1. GdZnSi (I41md, no. 109): r²SCAN formation energy per atom -0.68 eV per atom
2. CsLa2I4Br (I4/mcm): HSE06+D3 theoretical smallest direct band-gap energy Eg,dir 0.79 eV, D_calc 5.77 g/cm³
3. NaMn2CuAs2 (I41md, no. 109): HSE06 formation energy per atom -0.50 eV per atom
4. Ge3B4O12 (R3, no. 146): PBE net magnetization 0.00 μB/atom
5. CaIBr (F-43m): HSE06 theoretical smallest direct band-gap energy Eg,dir 5.00 eV
6. LuPdZn2 (Cmcm, no. 63): r²SCAN formation energy per atom -0.59 eV per atom
7. CuZn(OH)3Cl (P21/m, no. 11): r2SCAN+rVV10 formation energy per atom -1.16 eV per atom
8. lithium bisulfate (LiHSO4) (P1, no. 1): HSE06 theoretical Eg 7.86 eV